DFT results

methylated amorphous SiO₂ with 2.8 × 10¹⁴ Si-CH₃/cm² and 1.4 × 10¹⁴ OH/cm² (SiOCH model), reaction O-H* + Ru(EtCp)2 → O-Ru(EtCp)* + EtCpH (Ru(EtCp)2 = bis(ethylcyclopentadienyl)ruthenium) at a full inhibitor layer of (dimethylamino)dimethyl(3,3,3-trifluoropropyl)silane (bound by SiMe2(C2H4CF3)(NMe2) + H* → SiC5H10F3* + C2H7N; 0.7 per nm²), 1.45 nm² surface unit cell, gas-phase pressure of 10 Pa
functional: transition-state theory on optB88-vdW//r2SCAN+rVV10
remark: not checked against measurements; includes a rearrangement of the surface; one patch of a glass that a learned potential made; the slab may have a lower form; with estimated vibrations
Arrhenius activation energy for product desorption into the gas phase at 250 °C: 1.43 eV
250 °C desorption rate constant of the gaseous product, as log10(k/s⁻¹): 5.4

NH₂/NH-terminated amorphous Si₃N₄ (4.3 NH₂/nm², 4.3 NH/nm²), reaction NH2* + CF3COOH → O2CCF3* + NH3, 1.16 nm² surface unit cell, gas-phase pressure of 10 Pa
functional: transition-state theory on optB88-vdW//r2SCAN+rVV10
remark: not checked against measurements; its edge-sharing tetrahedra may be unusually reactive; one patch of a glass that a learned potential made; the slab has a lower form
Arrhenius activation energy for product desorption into the gas phase at 250 °C: 0.42 eV
250 °C desorption rate constant of the gaseous product, as log10(k/s⁻¹): 11.0

hydroxylated ZrO₂(-111) in the monoclinic phase, with 4.5 bridging OH/nm², reaction C6H11O* + H2 → C6H12O + H* at a full inhibitor layer of 3-hexyne (bound by hexyne + H* → C6H11*; 3.0 per nm²), 1.33 nm² surface unit cell, gas-phase pressure of 10 Pa
functional: transition-state theory on ωB97M-V//r2SCAN+rVV10
remark: r2SCAN+rVV10 missed its lab check on layers' densities and losses
Arrhenius activation energy for product desorption into the gas phase at 250 °C: 1.04 eV
250 °C desorption rate constant of the gaseous product, as log10(k/s⁻¹): 9.3

native oxide of tungsten, modeled as amorphous WO₃ with 4.1 OH per nm², reaction O-H* + Ru(EtCp)2 → O-Ru(EtCp)* + EtCpH (Ru(EtCp)2 = bis(ethylcyclopentadienyl)ruthenium) at a full inhibitor layer of butylphosphonic acid (bound by BuPO3H2 + OH* → PC4H10O3* + H2O; 1.4 per nm²), less one molecule per cell,, 1.46 nm² surface unit cell, gas-phase pressure of 10 Pa
functional: transition-state theory on r2SCAN+rVV10
remark: not checked against measurements; one patch of a glass that a learned potential made; the separated products may be too high; with estimated vibrations
Arrhenius activation energy for product desorption into the gas phase at 250 °C: 0.80 eV
lg(A/s⁻¹), desorption of the gaseous product, T = 250 °C: 19.6
250 °C desorption rate constant of the gaseous product, as log10(k/s⁻¹): 11.9

amorphous TiO₂ surface with an OH density of 4.1 nm⁻², reaction O-H* + Hf(MeCp)2Me2 → O-Hf(MeCp)2Me* + CH4 (Hf(MeCp)2Me2 = dimethylbis(methylcyclopentadienyl)hafnium), 1.46 nm² surface unit cell, gas-phase pressure of 10 Pa
functional: transition-state theory on ωB97M-V//r2SCAN+rVV10
remark: not checked against measurements; one patch of a glass that a learned potential made
Arrhenius activation energy for product desorption into the gas phase at 250 °C: 0.20 eV
250 °C desorption rate constant of the gaseous product, as log10(k/s⁻¹): 11.0

amorphous HfO₂ surface with an OH density of 6.7 nm⁻², reaction OH* + Hacac → acac* + H2O (Hacac = acetylacetone (enol)), 1.19 nm² surface unit cell, gas-phase pressure of 10 Pa
functional: transition-state theory on r2SCAN+rVV10
remark: not checked against measurements; one patch of a glass that a learned potential made
Arrhenius activation energy for product desorption into the gas phase at 250 °C: 0.63 eV
lg(A/s⁻¹), desorption of the gaseous product, T = 250 °C: 16.3
250 °C desorption rate constant of the gaseous product, as log10(k/s⁻¹): 10.2

amorphous Al₂O₃ surface with an OH density of 7.2 nm⁻², reaction O-H* + MoO2Cl2 → O-MoO2Cl* + HCl at a full inhibitor layer of trichloro(propyl)silane (bound by Si(nPr)Cl3 + H* → SiC3H7Cl2* + HCl; 2.7 per nm²), less one molecule per cell,, 1.11 nm² surface unit cell, gas-phase pressure of 10 Pa
functional: transition-state theory on r2SCAN+rVV10
remark: not checked against measurements; one patch of a glass that a learned potential made; the slab has a lower form; with estimated vibrations
Arrhenius activation energy for product desorption into the gas phase at 400 °C: 0.52 eV
lg(A/s⁻¹), desorption of the gaseous product, T = 400 °C: 16.1
400 °C desorption rate constant of the gaseous product, as log10(k/s⁻¹): 12.2

dimerized (100) face of Si₀.₅Ge₀.₅ (2×1 reconstruction, every dimer atom singly H-terminated), reaction Ge-H* + Hf(NMe2)4 → Ge-Hf(NMe2)3* + HNMe2 (Hf(NMe2)4 = tetrakis(dimethylamido)hafnium), 1.22 nm² surface unit cell, gas-phase pressure of 10 Pa
functional: transition-state theory on ωB97M-V//r2SCAN+rVV10
remark: not checked against measurements; one random arrangement of the alloy
Arrhenius activation energy for product desorption into the gas phase at 250 °C: 0.62 eV
250 °C desorption rate constant of the gaseous product, as log10(k/s⁻¹): 12.1

amorphous Ta₂O₅ surface with an OH density of 4.7 nm⁻², reaction O-H* + Ru(acac)3 → O-Ru(acac)2* + Hacac (Ru(acac)3 = tris(acetylacetonato)ruthenium), 1.27 nm² surface unit cell, gas-phase pressure of 10 Pa
functional: transition-state theory on r2SCAN+rVV10
remark: not checked against measurements; one patch of a glass that a learned potential made; the slab has a lower form
Arrhenius activation energy for product desorption into the gas phase at 250 °C: 1.67 eV
lg(A/s⁻¹), desorption of the gaseous product, T = 250 °C: 18.3
250 °C desorption rate constant of the gaseous product, as log10(k/s⁻¹): 2.2

clean (111) surface of copper, reaction C5H9O2* + H2O → tBuCOOH + OH* at a full inhibitor layer of pivalic acid (bound by tBuCOOH → C5H9O2* + ½ H2; 3.4 per nm²), 1.48 nm² surface unit cell, gas-phase pressure of 10 Pa
functional: transition-state theory on optB88-vdW//r2SCAN+rVV10
remark: r2SCAN+rVV10 missed its lab check on layers' densities and losses
Arrhenius activation energy for product desorption into the gas phase at 250 °C: 1.03 eV
250 °C desorption rate constant of the gaseous product, as log10(k/s⁻¹): 7.9

NH₂/NH₃-terminated AlN(0001), with NH₂ on 3/4 and NH₃ on 1/4 of the topmost Al atoms, reaction N-H* + HfCp2Me2 → N-Hf(C5H5)2Me* + CH4 (HfCp2Me2 = bis(cyclopentadienyl)dimethylhafnium), 1.00 nm² surface unit cell, gas-phase pressure of 10 Pa
functional: transition-state theory on r2SCAN+rVV10
remark: not checked against measurements; the polar slab has an unscreened field; with estimated vibrations
Arrhenius activation energy for product desorption into the gas phase at 250 °C: 0.19 eV
lg(A/s⁻¹), desorption of the gaseous product, T = 250 °C: 14.1
250 °C desorption rate constant of the gaseous product, as log10(k/s⁻¹): 12.3